Computed values

compound & space group & system & theory & remark & result \\
\hline
rhombohedral Cd1 Mn1 O2 & R-3m & biaxially strained by +2.4% in the (0001) plane & DFT (PBEsol) & doubtful & average DOS within approximately ±0.2 eV of the Fermi level 0.146 states/eV per atom; spin polarization around the Fermi energy 85.04 % \\
hexagonal N2 W1 Zr1 & P-6m2 & - & r2SCAN+rVV10 & - & average DOS within approximately ±0.2 eV of the Fermi level 0.185 states/eV per atom; mean carrier speed at the Fermi energy 2.856 10⁵ m/s \\